First-principles data

formula  system  method  remark  result
β-Si3N4(0001) with 6.0 NH2 and 6.0 NH per nm²  etch step (*N)SiF3 + HCl(g) + H2O(g) → *NH + H2O(g) + SiClF3(g) (HCl breaking the last Si-N back bond, with H2O as the proton's relay; once the site has reacted with 2 HF; the site also has a dative bond), 1.50 nm² cell  ωB97M-V//r2SCAN+rVV10  r2SCAN+rVV10 missed its lab check on barriers; a higher saddle may lie on the way; other bonds change too; the by-product is still bonded; the reference surface relaxed to a lower form; the saddle covers only a later part of the step; the saddle covers only part of the step  reverse barrier from the adsorbed products 1.23 eV
InF3(01-12)  ligand transfer F* + Ga(NMe2)3 → NMe2* + GaF(NMe2)2, which hands NMe2 to a top In atom (originally bonded to 6 F), 1.17 nm² cell  RPBE//r2SCAN+rVV10  r2SCAN+rVV10 missed its lab check on barriers; a higher saddle may lie on the way; a lower path may exist; its electronic state is in doubt; the saddle may be that of another motion  reverse barrier from the adsorbed products 0.60 eV
bare (111) facet of bixbyite-structured Y2O3  ligand transfer O* + COF2 → O-COF* + F*, which hands F to a top Y atom (originally bonded to 5 O), 1.94 nm² surface cell  RPBE//r2SCAN+rVV10  not checked against measurements; a higher saddle may lie on the way; the saddle covers only a later part of the step; the saddle covers only part of the step  reverse activation energy 1.28 eV
hydroxylated In2O3 (bixbyite) (111), 3.4 bridging OH/nm^2  reaction O-InMe2* → O-In(CH2)* + CH4 (hydrogen transfer between ligands; following O-H* + InMe3 → O-InMe2* + CH4; the grafted In is bonded to one O and one OH of the surface), 1.78 nm² surface cell  r2SCAN+rVV10  not checked against measurements; a spin crossing wasn't calculated; charge probably enters the slab's conduction band, so it's sensitive to the k-mesh and method  reverse barrier height with respect to an intermediate 0.78 eV
W(110) with 3.5 F per nm² on its terrace  etch step *WOF3 + *F → WOF4(g) (the W is an adatom, and takes F from the terrace), 1.13 nm² cell  RPBE//r2SCAN+rVV10  not checked against measurements; a higher saddle may lie on the way  reverse barrier from the adsorbed products 0.29 eV
SiO2 on (001) silicon (model 3)  Si dangling bond (backed by three Si, a centre of the Pb family) near the interface, 0.9 Å into the Si from interface 1, total charge 0, reaction: Si-H + H2O → Si-OH + H2  RPBE  one path at one site in one model; not checked against measurements  reverse activation energy 1.69 eV
α-cristobalite SiO2(101) with a single-silanol density of 4.9 nm⁻²  reaction In-O-H* + GaMe3 → In-O-GaMe2* + CH4 (next cycle's ligand exchange; following O-H* + InMe3 → O-InMe2* + CH4 and then O-InMe2* + H2O → O-InMe(OH)* + CH4 and then O-InMe(OH)* + H2O → O-In(OH)2* + CH4; the grafted In is bonded to one O and one OH of the surface), 1.63 nm² supercell  HSE06-D3(BJ)//r2SCAN+rVV10  r2SCAN+rVV10 missed its lab check on barriers; a barrierless path may exist; a higher saddle may lie on the way; the saddle covers only a later part of the step; the saddle covers only part of the step; the starting surface has a lower form  reverse barrier from the adsorbed products 1.11 eV
V_O near the a-Y2O3/a-SiO2 interface  1.3 Å into the amorphous Y2O3 from interface 1, total charge 0, reaction: among the atoms of the O vacancy + H2, a step that breaks Y-O, Y-H, Y-O and Y-H and forms Y-H, Y-O, Y-H and Y-H  r2SCAN meta-GGA  one path at one site in one model; a more direct path may be much lower; an end point may not be fully relaxed; more than one step, with one saddle converged; the path dips below its end; not checked against measurements  reverse activation energy 1.28 eV
•Si≡Si3 defect near the Al2O3/Si(001) interface  0.5 Å into the Si from interface 2, the lower (001) face of Si against Al2O3, total charge 0, reaction: among the atoms of Si• + HCl, a step that breaks O-H  r2SCAN+rVV10  one path at one site in one model; a more direct path may be much lower; more than one step, with one saddle converged; the path dips below its end; not checked against measurements  reverse activation energy 0.37 eV
clean Si0.5Ge0.5(001)-2×1, strained to the lattice of Si (−2.0%)  reaction Al (adatom) + Si (top layer) → Al (top layer) + Si (adatom) (an adatom's exchange into the top layer), 2.36 nm² cell  RPBE//r2SCAN+rVV10  not checked against measurements; one random arrangement of the alloy  reverse activation energy, taken as the largest rise from a minimum to a saddle point 0.73 eV
•Ge≡Ge3 defect near the GeO2/Ge(001) interface  1.5 Å into the Ge from interface 2, total charge -1, reaction: Ge-H + H in a bond of the channel → bare Ge + H2  HISS  one path at one site in one model; the bonds that change differ from those named; may include a change elsewhere in the stack; the products have a lower arrangement; not checked against measurements  reverse activation energy 1.53 eV; energy of the final state relative to the initial state 0.15 eV
hydroxylated wurtzite ZnO(0001) surface with a bridging OH density of 5.6 nm⁻²  reaction OH* + EtOH → OEt* + H2O (surface group's replacement), 1.08 nm² surface cell  ωB97M-V//r2SCAN+rVV10  not checked against measurements; a barrierless path may exist; a higher saddle may lie on the way; a lower path may exist; the polar slab has an unscreened field; the product isn't quite the equation's; the saddle covers only a later part of the step; the saddle covers only part of the step  reverse barrier from the adsorbed products 0.03 eV